Simulation summary

DFT (r2SCAN) run on Ca2TiRh4As3 (space group P-4m2) finished: occupation n_4p per As atom = 3.8, centroid of the occupied As 4p PDOS (EF = 0) = -4.36 eV
DFT (r2SCAN) run on orthorhombic EuCuIn₄ (space group Cmcm, No. 63) finished: reflectivity at 450 nm = 67 %, reflectivity at 550 nm = 70 %, reflectivity at 633 nm = 72 %, reflectivity at 650 nm = 72 %
DFT (r2SCAN) run on tetragonal Y₂Ni₄SnGe₃ (space group P4̄m2, No. 115) finished: reflectivity at 450 nm = 38 %, reflectivity at 550 nm = 45 %, reflectivity at 633 nm = 49 %, reflectivity at 650 nm = 50 %
r²SCAN+rVV10 run on orthorhombic NaTl₄I₅ (space group Immm, No. 71) finished: average Na Bader charge = 0.87 e, average Tl Bader charge = 0.58 e, average I Bader charge = -0.64 e
DFT (r2SCAN) run on tetragonal Ti₂Pd₂InBi (space group I4̄2d, No. 122) finished: E above hull = 31 meV atom⁻¹, atomization energy per atom = 4.17 eV per atom, crystallographic density Dx = 8.63 g/cm³, spin-orbit-corrected formation energy per atom = -0.439 eV per atom
DFT (r2SCAN) run on TmIrSn (space group P-62m) finished: wavelength of the dip in R(λ) = 630 nm, reflectivity at the dip wavelength = 38 %
DFT (r2SCAN) run on tetragonal La₃Pd₇Ga₂ (space group I4/mmm, No. 139) finished: formation enthalpy = -0.80 eV per atom
r²SCAN+rVV10 shifted to the HSE06 gap run on SiTeI (space group C2/m) finished: calculated absorption threshold measured from the band-gap energy = 0.15 eV, absorption threshold for vertical transitions at α = 10 μm⁻¹ = 2.93 eV, absorption coefficient at 589 nm from direct transitions = 1.5 per μm, ideal solar cell efficiency η (thickness L = 0.5 μm, direct absorption) = 21.9 %
DFT (r2SCAN) run on monoclinic Sr₂Ag₃Al (space group Cm, No. 8) finished: lightness in the CIE L*a*b* color space = 84, CIE a* = -4, CIELAB yellow-blue coordinate b* = 5, colour coordinate C* (CIELAB) = 6
r²SCAN+rVV10 run on tetragonal KAlPo₂ (space group I4/mcm, No. 140) finished: main component Vzz of the EFG tensor at K = 1.71 ×10²¹ V/m², (Vxx − Vyy)/Vzz at the K site = 0.00, size of the K NMR quadrupolar coupling CQ = 2.49 MHz, highest zero-field quadrupole resonance frequency of the K nuclei = 1.25 MHz, main component Vzz of the EFG tensor at Al = -0.30 ×10²¹ V/m², (Vxx − Vyy)/Vzz at the Al site = 0.00
DFT (r2SCAN) run on tetragonal NiAgAu₂ (space group P4/mmm, No. 123) finished: calculated electronic band gap = 0.00 eV
DFT (r2SCAN) run on monoclinic TlCoCrSe₃ (space group P2₁/m, No. 11) finished: average spin moment ms per Co site including the moments it induces = 2.61 μ_B, average spin moment ms per Cr site including the moments it induces = 2.91 μ_B
r²SCAN+rVV10 run on monoclinic BaSbBr (space group P2₁/m, No. 11) finished: bulk modulus = 35 GPa
DFT (r2SCAN) run on orthorhombic ZrTa₂Ru₂ (space group Cmcm, No. 63) finished: cell volume per atom = 16.8 A^3/atom
r²SCAN+U+rVV10 run on orthorhombic KNiBr₃ (space group Pnma, No. 62) finished: conduction-band effective mass along b = 2.6 m0
r²SCAN+rVV10 run on orthorhombic Cs₂PdH₂ (space group Pnnm, No. 58) finished: main component Vzz of the EFG tensor at Cs = 11.4 ×10²¹ V/m², (Vxx − Vyy)/Vzz at the Cs site = 0.11, size of the Cs NMR quadrupolar coupling CQ = 0.942 MHz, highest zero-field quadrupole resonance frequency of the Cs nuclei = 0.202 MHz, main component Vzz of the EFG tensor at H = 0.85 ×10²¹ V/m², (Vxx − Vyy)/Vzz at the H site = 0.02
DFT (r2SCAN) run on tetragonal ZrTiMoRh (space group P4mm, No. 99) finished: elastic stiffness constant C11 = 223 GPa, elastic stiffness constant C12 = 189 GPa, elastic stiffness constant C13 = 121 GPa, elastic stiffness constant C33 = 297 GPa, elastic stiffness constant C44 = 49.4 GPa, elastic stiffness constant C66 = 56.0 GPa
r²SCAN+U run on orthorhombic SrMg₂VF₈ (space group Cmmm, No. 65) finished: B/G = 2.65, P-wave velocity VP = 6.13 km s⁻¹, vt = 3.07 km s⁻¹, average acoustic velocity = 3.45 km s⁻¹, Debye temperature = 434 K, glass limit of κ_lat = 1.2 W/(m K)
DFT (r2SCAN) run on orthorhombic Hf₂ZrCo₄Si₄ (space group Immm, No. 71) finished: cell volume per atom = 13.8 A^3/atom
DFT (r2SCAN) run on double perovskite Sr₂ScOsO₆ finished: elastic stiffness constant C44 = 79.2 GPa, elastic stiffness constant C55 = 81.5 GPa, elastic stiffness constant C66 = 81.4 GPa, elastic stiffness constant C15 = -3.7 GPa, elastic stiffness constant C25 = -1.8 GPa, elastic stiffness constant C35 = 4.8 GPa
DFT (r2SCAN) run on Cs2Mg3F8 (space group C2/m) finished: electron effective mass = 0.56 m0
r²SCAN+U run on monoclinic SrCuRuO₆ (space group C2, No. 5) finished: average Sr Bader charge = 1.71 e, average Cu Bader charge = 1.33 e, average Ru Bader charge = 2.36 e, average O Bader charge = -0.90 e
r²SCAN+rVV10 run on cubic ordered Ga₀.₈₇₅Al₀.₁₂₅Sb (space group F4̄3m, No. 216) finished: modulus of rigidity = 34.5 GPa, elastic modulus = 85.9 GPa, Poisson's ratio = 0.25, crystallographic density Dx = 5.42 g/cm³, bulk modulus −V(∂P/∂V) = 56.1 GPa, universal anisotropy = 0.43
r²SCAN+U run on Ca2ZrWO6 (space group P21/c) finished: formation enthalpy = -3.14 eV per atom